DFT results

Formula  Space group  Theory  Remark  Enthalpy of mixing ΔH_mix with respect to pure Im-3m gold and Im-3m indium [meV atom⁻¹]
InAu  Pm-3m  PET-OMAD-S (machine-learned potential)  -  -102.4
Au3In  Fm-3m  PET-OMAD-S (machine-learned potential)  doubtful: the cell and its end members may not have kept one structure  -111.0